DFT results

formula; space group; functional; ΔE_mix vs. P-4m2 MgLa2Ir3Ga4 and P-4m2 MgLa2Rh3Ga4 [meV per atom]
Mg2La4IrRh5Ga8; Fmm2; PBEsol; 0.311